Simulation summary

Within DFT-HSE06, Si on Hf's site next to interstitial F in monoclinic HfO2 [P21/c] (remark: Si_Hf–F_i can rearrange into a lower defect) is found to have a net magnetic moment of the defect with charge -1 of 0 μB.